NiPt3MnFe (P4mm, no. 99), at 4 GPa
functional: DFT-r2SCAN
remark: not the ground state
density of states within about 0.2 eV of the Fermi level: 0.820 states/eV per atom
spin polarisation near the Fermi level: -53.13 %
largest spin moment on one atom: 3.823 μB

LuNi3Si2 (P6/mmm), +0.5% biaxial strain in the (0001) plane
functional: MGGAC
density of states within about 0.2 eV of the Fermi level: 0.608 states/eV per atom

Cu7Rh (Fm-3m, no. 225)
functional: DFT-r2SCAN
density of states within about 0.2 eV of the Fermi level: 0.437 states/eV per atom

Ni3CoGe2 (P4mm, no. 99), (001)-plane biaxial strain: +0.8%
functional: DFT (LDA)
density of states within about 0.2 eV of the Fermi level: 0.691 states/eV per atom

In3LiCo4 (P4/mmm, no. 123)
functional: DFT-r2SCAN
density of states within about 0.2 eV of the Fermi level: 0.526 states/eV per atom
spin polarisation near the Fermi level: -33.85 %
shear modulus (Hill average): 52.62 GPa
Young's modulus (Hill average): 135.8 GPa
elastic constant C11: 142.3 GPa
elastic constant C12: 92.42 GPa

θ-TaN (P-6m2)
functional: DFT-HSE06
density of states within about 0.2 eV of the Fermi level: 0.022 states/eV per atom

NbNi5 (F-43m), at 3 GPa
functional: rev-vdW-DF2
density of states within about 0.2 eV of the Fermi level: 0.754 states/eV per atom

CuZr6P2 (P-62m, no. 189)
functional: TM
density of states within about 0.2 eV of the Fermi level: 0.928 states/eV per atom

CoRuMo (P63/mmc, no. 194), uniaxially strained by +1.5% along [1-100]
functional: DFT (LDA)
density of states within about 0.2 eV of the Fermi level: 0.697 states/eV per atom

Co2YSi2 (I4/mmm, no. 139), at 5 GPa
functional: r²SCAN+rVV10
density of states within about 0.2 eV of the Fermi level: 0.449 states/eV per atom

Cu2Ru (P-3m1, no. 164), in the unit cell of NiCu2
functional: mBEEF
density of states within about 0.2 eV of the Fermi level: 0.683 states/eV per atom
mean Fermi velocity: 5.056 10⁵ m/s

NiVGe (P-6m2, no. 187)
functional: MS1
density of states within about 0.2 eV of the Fermi level: 0.997 states/eV per atom
mean Fermi velocity: 1.941 10⁵ m/s

Ba2Zn7Ge (P-4m2)
functional: DFT-r2SCAN
density of states within about 0.2 eV of the Fermi level: 0.654 states/eV per atom

CuCaPH (P63mc, no. 186)
functional: DFT-PBEsol
density of states within about 0.2 eV of the Fermi level: 0.414 states/eV per atom

ZrIrSi (P-62m)
functional: HISS+SOC
density of states within about 0.2 eV of the Fermi level: 0.289 states/eV per atom

InFe2Ti2 (P4/mbm, no. 127)
functional: DFT-PBEsol
density of states within about 0.2 eV of the Fermi level: 0.890 states/eV per atom
spin polarisation near the Fermi level: -17.41 %
largest spin moment on one atom: 1.522 μB
magnetocrystalline anisotropy (positive for an easy axis): 0.084 meV/atom
magnetocrystalline anisotropy per volume (positive for an easy axis): 0.924 MJ/m³
orbital moment of the most magnetic element: 0.052 μB